LiCdInSe3 in Cm, (010) surface, 10.5 Å film by HSE06 -> ionization potential (IP) 6.43 eV